First-principles data

Sc2Ti5Ge2N10 (P2/m) by r2SCAN+rVV10 => energy of formation -1.6 eV/atom
Zr2CN (P6_3/mmc) by DFT (r2SCAN) => energy of formation -1.3 eV/atom
LiCoBeSi (F-43m) by DFT (r2SCAN) => energy of formation -0.2 eV/atom
LiCa2Y2AsS4 (C2/m) by r2SCAN+rVV10 => energy of formation -2.2 eV/atom
K3CuO (Pm-3m) by DFT (r2SCAN) => energy of formation -0.5 eV/atom
BeAl2O4 (Pnma) by DFT (r2SCAN) => energy of formation -3.2 eV/atom; vs lab value: formation enthalpy -2301.2 kJ/mol, or -3.4072 eV/atom (orthorhombic, 298 K)
Li6SrCa6 (Immm) by DFT (r2SCAN) => energy of formation 0.0 eV/atom
Pb3O4 (P4_2/mbc) by DFT (r2SCAN) => energy of formation -1.2 eV/atom; vs lab value: formation enthalpy -734.7 kJ/mol (tetragonal, 298 K)